At the ωB97M-V/SMD//B3LYP-D4 level, the aqueous oxidation of the Si-H bond of Si(NH2)3-H (a cluster model of hydrogen-rich nitride or polysilazane) by HO2⁻ (3 extra explicit H2O, [etchant] = 1 M, multistep oxidation pathway) (remark: this method missed its lab check; probably too high, as this functional overestimates saddles with a long O-O bond) shows an electronic energy of the second transition state relative to the separated reactants (H-O forms, Si-H breaks, O-O breaks and H transfer) of 4.8 kJ/mol.

At the ωB97M-V/SMD//B3LYP-D4 level, the Si(OSiH$_3$)$_3$-CH$_3$ + H$_2$SO$_5$ reaction in water (Si–C bond oxidation, low-k OSG cluster model) (nonconcerted oxidation, 3 additional explicit H₂O, 1 M preformed etchant complex) (remark: this method missed its lab check; probably too high, as this functional overestimates saddles with a long O-O bond) shows an electronic energy of the second transition state relative to the separated reactants (C-O forms, Si-C breaks, O-O breaks and H transfer) of 108.2 kJ/mol.

According to ωB97M-V/SMD//B3LYP-D4, the aqueous cleavage of the Si-Si bond of Si(SiH3)2(OH)-SiH3 (a cluster model of silicon) by HF2⁻ (4 further explicit waters, etchant at 1 mol/L, associative path) (remark: this method missed its lab check; no saddle was found, so a constrained structure stands in for it) has an E$_{elec}$ of the Si–Si cleavage transition state TS2 relative to the sum of the isolated reactant energies of 9.2 kJ/mol.

At the ωB97M-V/SMD//B3LYP-D4 level, the acidic hydrolysis of the SiC or SiCO cluster model Si(CH$_2$SiH$_3$)(OH)$_2$-CH$_2$SiH$_3$ at its Si–C bond by H$_3$O⁺ in the aqueous phase (1 M etchant, +3 explicit H2O, direct reaction, no adduct formed) (remark: this method missed its lab check; no saddle was found, so a constrained structure stands in for it; probably too high, as the hydronium must stay beside the bond) shows an electronic energy of the second transition state relative to the separated reactants (Si-O forms and Si-C breaks) of 104.0 kJ/mol.

At the ωB97M-V/SMD//B3LYP-D4 level, the aqueous oxidation of the Si-C bond of Si(OH)3-CH2SiH3 (a cluster model of SiC or SiCO) by HO2⁻ (3 extra explicit H2O, [etchant] = 1 M, multistep oxidation pathway) (remark: this method missed its lab check; probably too high, as this functional overestimates saddles with a long O-O bond) shows an electronic energy of the second transition state relative to the separated reactants (C-O forms, Si-C breaks, O-O breaks and H transfer) of 47.1 kJ/mol.

At the ωB97M-V/SMD//B3LYP-D4 level, the aqueous cleavage of the Si-N bond of SiF3-NHSiH3 (a cluster model of silicon nitride) by F⁻ (no further explicit waters, etchant at 1 mol/L, associative path) (remark: this method missed its lab check; no saddle was found, so a constrained structure stands in for it; with so few waters the separated reactants lie too high, so the etchant seems too reactive) shows an E$_{el}$(TS2, Si–N cleavage) − E$_{el}$(separated reactants) of 88.5 kJ/mol.

According to ωB97M-V/SMD//B3LYP-D4, Si–Si bond cleavage in the SiGe cluster model SiH$_2$(OH)-Si(SiH$_3$)$_2$GeH$_3$ by F⁻ in aqueous solution (3 additional explicit water molecules, 1 M etchant, associative mechanism) (remark: this method missed its lab check; the vibrations don't confirm a saddle) has an E$_{elec}$ of the Si–Si cleavage transition state TS2 relative to the sum of the isolated reactant energies of -54.1 kJ/mol.

According to ωB97M-V/SMD//B3LYP-D4, the aqueous cleavage of the Ge-O bond of GeH3-OH by HCl (3 further explicit waters, etchant at 1 mol/L, its parts already together, associative path) (remark: this method missed its lab check; no saddle was found, so a constrained structure stands in for it) has an E$_{el}$(TS2, Ge–O cleavage) − E$_{el}$(separated reactants) of -36.8 kJ/mol.

According to ωB97M-V/SMD//B3LYP-D4, HF/H$_3$O⁺-mediated cleavage of the Zr–N bond in aqueous solution (oxidised zirconium nitride surface modelled as a Zr(OH)$_3$-NHZr(OH)$_3$ cluster) (pathway with the new ligand coordinating to the metal first, 3 additional explicit waters, preformed etchant complex at 1 mol/L) (remark: this method missed its lab check; no saddle was found, so a constrained structure stands in for it; includes the metal's uptake of water; the metal may hold too few waters; forms with a further bridge, which can be much lower, were left out) has an E$_{el}$(TS2, Zr–N cleavage) − E$_{el}$(separated reactants) of -238.6 kJ/mol.

At the ωB97M-V/SMD//B3LYP-D4 level, the wet-chemical oxidation of the Ge-H bond in a Ge(SiH$_3$)F$_2$-H cluster representing SiGe by aqueous HO$_2$⁻ (3 extra explicit H2O, [etchant] = 1 M, multistep oxidation pathway) (remark: this method missed its lab check; probably too high, as this functional overestimates saddles with a long O-O bond) shows an electronic energy of the second transition state relative to the separated reactants (H-O forms, Ge-H breaks and O-O breaks) of 30.1 kJ/mol.

According to ωB97M-V/SMD//B3LYP-D4, the GaCl$_2$(H$_2$O)-NH$_2$ + H$_2$O$_2$ reaction in water (Ga–N bond oxidation, cluster model of GaN) (3 extra explicit H2O, [etchant] = 1 M, multistep oxidation pathway) (remark: this method missed its lab check; probably too high, as this functional overestimates saddles with a long O-O bond; includes the metal's uptake of water; the metal may hold too few waters) has an electronic energy of the second transition state relative to the separated reactants (Ga-O forms, N-O forms, Ga-N breaks and O-O breaks) of 112.4 kJ/mol.

At the ωB97M-V/SMD//B3LYP-D4 level, Ga–O bond scission in Ga(OH)$_2$(H$_2$O)–OSn(OH)$_3$ (cluster model of In-, Ga-, Zn- or Sn-based oxides like IGZO or ITO) by HCl in water (pathway with the new ligand coordinating to the metal first, 3 additional explicit waters, preformed etchant complex at 1 mol/L) (remark: this method missed its lab check; the vibrations don't confirm a saddle; includes the metal's uptake of water; the metal may hold too few waters; forms with a further bridge, which can be much lower, were left out) shows an E$_{el}$(TS2, Ga–O cleavage) − E$_{el}$(separated reactants) of -150.8 kJ/mol.